Calculated properties

Task: estimate the PET-MAD (a learned potential) result for Pb hopping along O-Si⁴⁺-O at a Si(001)/SiO2 interface, model A (around 8: Si-O-Si 134° and 125°) at +0.7% strain.
Answer: E_form vs. the atom in crystalline Si 2.84 eV and final-state energy relative to the initial state of the hop -0.818 eV

Task: estimate the PET-MAD (a learned potential) result for the Si(111)/SiO2 interface (model A, -10.0% strain) with Xe hopping along the O–Si⁴⁺–O segment around site 5 (Si–O–Si bond angles: 124°, 117°).
Answer: E_form vs. the atom in crystalline Si -6.25 eV and final-state energy relative to the initial state of the hop -0.840 eV

Q: What does hybrid DFT (HSE06) give for the O→Si⁴⁺→O jump of Pt around site 46 in a-SiO2 model F (Si-O-Si bond angles of 125° and 122°)?
A: The E_form vs. the atom in crystalline Si is 3.50 eV and the final-state energy relative to the initial state of the hop is 0.383 eV.

Task: estimate the hybrid DFT (HSE06) result for S migrating via a 140° Si⁴⁺-O-Si⁴⁺ linkage (across linkage 28) in model A of the amorphous SiO2 network.
Answer: E_form vs. the atom in crystalline Si 1.65 eV, final-state energy relative to the initial state of the hop 0.273 eV and E_mig 0.804 eV

Task: estimate the PET-MAD (a learned potential) result for Na hopping along O-Sb(for Si⁴⁺)-NH(for O) in amorphous SiO2, model D (around 16: Si-O-Si 115° and 123°).
Answer: E_form vs. the atom in crystalline Si -4.52 eV and final-state energy relative to the initial state of the hop 0.347 eV

Task: estimate the PET-MAD (a learned potential) result for Tl hopping along Si²⁺-O-Si³⁺ at a rough Si(001)/SiO2 interface (across 31: Si-O-Si 172°).
Answer: E_form vs. the atom in crystalline Si 3.32 eV and E_mig 1.54 eV

Task: estimate the HSE06 (VASP, on a learned potential's structure) result for Si hopping along O-Si⁴⁺-O at a Si(001)/SiO2 interface, model A (around 19: Si-O-Si 144° and 155°) at +0.7% strain.
Answer: E_form vs. the atom in crystalline Si 2.87 eV and E_mig 2.40 eV

Task: estimate the r2SCAN (VASP, on a learned potential's structure) result for P migration along O-Si⁴⁺-O at the Si(110)/SiO2 interface (model C, around site 30, Si-O-Si angles 156° and 147°).
Answer: E_form vs. the atom in crystalline Si 4.02 eV and final-state energy relative to the initial state of the hop 0.215 eV

Task: estimate the PET-MAD (a learned potential) result for As migration along the Si⁰–Si²⁺–O path at the Si(111)/SiO2 interface under -5.0% strain (model A, entry 8, Si–Si distance 2.41 Å, Si–O–Si angle 130°).
Answer: E_form vs. the atom in crystalline Si 3.34 eV and final-state energy relative to the initial state of the hop 0.759 eV

Task: estimate the r2SCAN (CP2K, relaxed) result for Be migration along the Si⁰-Si³⁺-O pathway at the Si(111)/SiO2 interface under -1.5% strain (model E, entry 1, Si-Si bond length 2.33 Å, Si-O-Si bond angle 114°).
Answer: E_form vs. the atom in crystalline Si 0.332 eV and E_mig 0.34 eV

Q: What does hybrid DFT (HSE06) give for As migration along the Si⁰-Sn-O path with Sn replacing Si²⁺ at the Si(001)/SiO2 interface (model A, entry 32, Si-Si bond length 2.36 Å, Si-O-Si bond angle 142°)?
A: The E_form vs. the atom in crystalline Si is 0.63 eV, the final-state energy relative to the initial state of the hop is 1.31 eV and the E_mig is 2.59 eV.

Q: What does PET-MAD (a learned potential) give for Ge hopping along Si³⁺-Si³⁺-O in amorphous SiO2 with an oxygen vacancy (entry 6: Si-Si 2.32 Å, Si-O-Si 155°)?
A: The E_form vs. the atom in crystalline Si is 3.16 eV and the final-state energy relative to the initial state of the hop is 0.541 eV.

Task: estimate the hybrid DFT (HSE06) result for C diffusion via the Si²⁺-O-Si⁴⁺ pathway (across 26, ∠Si-O-Si = 159°) at the rough SiO2/Si(001) interface.
Answer: E_form vs. the atom in crystalline Si 4.07 eV, final-state energy relative to the initial state of the hop 0.339 eV and E_mig 0.339 eV

Q: What does PET-MAD (a learned potential) give for the O hop in model B, entry 33 (Si(001)/SiO2 interface, path Si(0)-Si(+2)-NH with NH replacing O, r(Si-Si) = 2.37 Å, θ(Si-O-Si) = 143°) at ε = -4.0%?
A: The E_form vs. the atom in crystalline Si is -1.01 eV and the final-state energy relative to the initial state of the hop is 4.21 eV.

Q: What does r2SCAN (VASP, relaxed, arrangements: 3) give for Al migration along the Si⁰–Si²⁺–O path at the Si(001)/SiO2 interface (model A, entry 55, Si–Si distance 2.37 Å, Si–O–Si angle 148°)?
A: The E_form vs. the atom in crystalline Si is 3.24 eV and the final-state energy relative to the initial state of the hop is -2.05 eV.

Task: estimate the HSE06 (VASP, on relaxed structures) result for C hopping along Si³⁺-O-Ge(for Si⁴⁺) at a Si(110)/SiO2 interface, model C (across 13: Si-O-Si 136°) at +3.2% strain.
Answer: E_form vs. the atom in crystalline Si 3.48 eV and final-state energy relative to the initial state of the hop -1.08 eV

Q: What does PET-MAD (a learned potential) give for interfacial C diffusing along the S-Si(IV)-O pathway at SiO2/Si(001) strained by -6.0% (one O replaced by S, model B, around site no. 13, θ(Si-O-Si) = 138° and 131°)?
A: The E_form vs. the atom in crystalline Si is 3.83 eV and the final-state energy relative to the initial state of the hop is 1.28 eV.

Task: estimate the PET-MAD (a learned potential) result for the H jump along Si(0)-Si(+1)-O (thick Si(001)/SiO2 interface, model H, entry #29, r(Si-Si) = 2.36 Å, θ(Si-O-Si) = 145°).
Answer: E_form vs. the atom in crystalline Si -0.369 eV and E_mig 1.12 eV

Q: What does HSE06 (VASP, on relaxed structures) give for the C diffusion hop along (NH)_O–Si⁴⁺–O in Si(110)/SiO2 interface model A (around site 8, ∠Si–O–Si = 129° and 153°)?
A: The E_form vs. the atom in crystalline Si is 2.75 eV and the final-state energy relative to the initial state of the hop is 1.46 eV.

Q: What does PET-MAD (a learned potential) give for N hopping along Ge(for Si⁰)-Ge(for Si³⁺)-S(for O) at a rough Si(001)/SiO2 interface (entry 19: Si-Si 2.35 Å, Si-O-Si 140°) at +4.0% strain?
A: The E_form vs. the atom in crystalline Si is -0.313 eV and the E_mig is 2.07 eV.

Task: estimate the PET-MAD (a learned potential) result for the Si diffusion hop via O-Sn-O, with Sn on the Si⁴⁺ site, in SiO2/Si(110) interface model D (around site 18, ∠Si-O-Si = 130° and 127°).
Answer: E_form vs. the atom in crystalline Si 1.79 eV and final-state energy relative to the initial state of the hop 0.504 eV

Task: estimate the PET-MAD (a learned potential) result for N hopping along S(for O)-Al(for Si⁴⁺)-O at a Si(110)/SiO2 interface, model A (around 29: Si-O-Si 143° and 157°) at -1.2% strain.
Answer: E_form vs. the atom in crystalline Si 1.41 eV and final-state energy relative to the initial state of the hop 3.15 eV

Q: What does PET-MAD (a learned potential) give for Si migration along C–O–Si²⁺ at the Si(001)/SiO2 interface under -10.0% strain (C substituting for another Si²⁺, model A, crossing 7, ∠Si–O–Si = 138°)?
A: The E_form vs. the atom in crystalline Si is 1.57 eV and the final-state energy relative to the initial state of the hop is 2.39 eV.

Task: estimate the PET-MAD (a learned potential) result for the Pb diffusion hop along the Si⁰–Sn–O pathway, with Sn on the Si³⁺ site, in Si(001)/SiO2 interface model A at a strain of +4.2% (entry 5: Si–Si = 2.33 Å, ∠Si–O–Si = 131°).
Answer: E_form vs. the atom in crystalline Si 2.72 eV and final-state energy relative to the initial state of the hop -1.74 eV